Compound & Symmetry & Case & Functional & Remark & Result & lab value \\
\hline
BaZnSe$_{2}$ & P4$_{2}$/m, No. 84 & indium atom occupying a zinc lattice site, 1/8 substitution & r²SCAN & - & energy of substitution 1.77 eV & - \\
Sc$_{6}$PtSeS & P$\bar{6}$, No. 174 & - & r²SCAN & - & ΔE$_{f}$ -1.11 eV atom⁻¹ & - \\
Sc$_{5}$IrIn$_{4}$ & P4/mmm, No. 123 & - & HSE06 & - & theoretical band-gap energy 0.00 eV & - \\
FePd3Cu & Cmcm & (010) surface, 8.9 Å film & PBEsol & - & near-Fermi-level density of states (DOS, window half-width ≈ 0.2 eV) 0.479 states/eV per atom; spin polarisation in the vicinity of the Fermi level -29.47 %; maximum site-projected spin moment 3.285 Bohr magnetons & - \\
In$_{2}$TeSe & P$\bar{6}$m2, No. 187 & - & PBEsol+D3 & doubtful: it includes the strain energy of another functional's geometry & ΔE$_{f}$ -0.37 eV atom⁻¹ & - \\
Sc-Ir-Bi compound Sc4IrBi2 & I4/mcm, #140 & (1 0 1) face, d_slab = 12.3 Å & HSE12 & doubtful: it includes the strain energy of another functional's geometry & surface energy γ 1.18 J m⁻² & - \\
tetragonal strontium hafnate & I4/mcm, No. 140 & iridium atom occupying a strontium lattice site, 1/6 substitution & r²SCAN & - & energy of substitution 10.68 eV & - \\
HgIn$_{4}$P$_{4}$S & R3m, No. 160 & - & PBEsol & - & bulk modulus 65 GPa & - \\
Hf$_{2}$PdAl$_{3}$ & P6$_{3}$/mmc, No. 194 & neutral hafnium vacancy, 36-site supercell & vdW-DF2 & - & near-Fermi-level density of states (DOS, window half-width ≈ 0.4 eV) 0.753 states/eV per atom & - \\
Cd$_{3}$Se$_{2}$Te & I$\bar{4}$m2, No. 119 & - & PBEsol & doubtful: it relaxed to a cell whose proportions differ from the given one's by over 8% & G$_{H}$ 14.63 GPa; Hill-averaged Young's modulus 39.85 GPa; Poisson's ratio from the Hill-averaged bulk and shear moduli 0.362; speed of sound (longitudinal, polycrystalline) 3.442 km/s; polycrystalline transverse sound velocity 1.599 km/s; θ$_{D}$^el 172.3 K & - \\
HfPt$_{2}$S$_{3}$Se$_{3}$ & - & nitrogen atom occupying a sulfur lattice site (site 2 of 3) in a sheet, 1/9 substitution & LDA & - & net spin magnetization integrated over the cell 0.993 Bohr magnetons; maximum site-projected spin moment 0.647 Bohr magnetons & - \\
Ca2MnBr6 & C2/m & sheet, 2 layers & PBEsol+DMFT & - & largest screened d-shell local moment in the paramagnetic phase 4.879 Bohr magnetons; maximum short-time (τ = 0) d-shell moment 4.891 Bohr magnetons & - \\
(100) TaWMo surface & Fmm2, No. 42 & film thickness 6.4 Å & rev-vdW-DF2 & - & work function φ 4.24 eV & - \\
Sc$_{6}$TeO$_{12}$ & R$\bar{3}$, No. 148 & yttrium atom occupying a scandium lattice site, 1/12 substitution & HSE06 & - & theoretical maximum bandgap in the neighbourhood of the Fermi energy 5.528 eV; theoretical HOMO-LUMO energy gap ΔE$_{HL}$ 5.528 eV & - \\
Mg$_{2}$ZrTiO$_{6}$ & P2$_{1}$/c, No. 14 & - & MACE-MPA-0 (machine-learned potential) & - & bulk modulus 169 GPa & - \\
MnFe$_{2}$CoNi$_{8}$ & P4/mmm, No. 123 & neutral nickel vacancy (site 1 of 3), 48-site supercell & GAM & - & near-Fermi-level density of states (DOS, window half-width ≈ 0.4 eV) 0.829 states/eV per atom; spin polarisation in the vicinity of the Fermi level -62.89 %; net spin magnetization integrated over the cell 65.12 Bohr magnetons; maximum site-projected spin moment 3.570 Bohr magnetons & - \\
K$_{2}$Sn$_{4}$SeS$_{7}$ & P1, No. 1 & - & r²SCAN & - & theoretical band-gap energy 2.04 eV & - \\
(001) orthorhombic perovskite yttrium indium oxide surface & - & film thickness 5.5 Å & LDA & - & EA 4.36 eV & - \\
TiAl3-type Pd$_{3}$In & I4/mmm, No. 139 & - & LDA & - & near-Fermi-level density of states (DOS, window half-width ≈ 0.4 eV) 0.563 states/eV per atom & - \\
Sr$_{2}$CaRuO$_{6}$ & Fm$\bar{3}$m, No. 225 & - & WC & not the ground state & near-Fermi-level density of states (DOS, window half-width ≈ 0.4 eV) 0.377 states/eV per atom; spin polarisation in the vicinity of the Fermi level 55.59 %; maximum site-projected spin moment 0.909 Bohr magnetons & - \\
(100) W$_{2}$NiP$_{3}$ surface & C2/m, No. 12 & film thickness 12.1 Å & HSE06 & - & near-Fermi-level density of states (DOS, window half-width ≈ 0.2 eV) 0.391 states/eV per atom & - \\
VRuCoSi$_{3}$ & R3m, No. 160 & - & PBEsol & - & near-Fermi-level density of states (DOS, window half-width ≈ 0.4 eV) 0.634 states/eV per atom & - \\
TiMoSeTe$_{3}$ & P3m1, No. 156 & - & rev-vdW-DF2 & - & near-Fermi-level density of states (DOS, window half-width ≈ 0.4 eV) 0.502 states/eV per atom & - \\
Ba2SrIn2As4 & P-1 & neutral As vacancy (3-fold site), 36-atom cell & HSE06 & - & theoretical maximum bandgap in the neighbourhood of the Fermi energy 0.273 eV; theoretical HOMO-LUMO energy gap ΔE$_{HL}$ 0.000 eV & - \\
(11$\bar{2}$0) palladium monotelluride surface & R3m, No. 160 & film thickness 16.6 Å & SevenNet-l3i5 (machine-learned potential) & - & surface energy γ 0.28 J m⁻² & - \\
Cu2InGaO4 & Imm2 & Sn substituting for In, 1 in 4 & r²SCAN & - & theoretical maximum bandgap in the neighbourhood of the Fermi energy 0.436 eV; theoretical HOMO-LUMO energy gap ΔE$_{HL}$ 0.000 eV & - \\
Hf$_{2}$Zr$_{2}$C$_{3}$ & P$\bar{1}$, No. 2 & nitrogen atom occupying a carbon lattice site (next to 3 Hf and 3 Zr), 1/12 substitution & PBEsol & - & energy of substitution -2.11 eV & - \\
(100) LaBS$_{3}$ surface & P2$_{1}$/m, No. 11 & film thickness 15.1 Å & SevenNet-0 (machine-learned potential) & - & surface energy γ 0.21 J m⁻² & - \\
K$_{2}$RbCl$_{3}$ & Immm, orthorhombic & - & LDA & doubtful: it includes the strain energy of another functional's geometry & ΔE$_{f}$ -2.11 eV atom⁻¹ & - \\
LaIrSbO & P4/nmm, No. 129 & - & vdW-DF-C09 & - & theoretical band-gap energy 0.00 eV & - \\
chromium selenide bromide & - & antimony atom occupying a selenium lattice site in a sheet, 1/12 substitution & r2SCAN+rVV10 & doubtful & EA 5.70 eV & - \\
(10$\bar{1}$1) hexagonal close-packed aluminum surface & - & film thickness 15.3 Å & rev-vdW-DF2 & doubtful: it includes the strain energy of another functional's geometry & surface energy γ 0.95 J m⁻² & Al (fcc, Fm-3m): mean surface energy 1.1 J/m² \\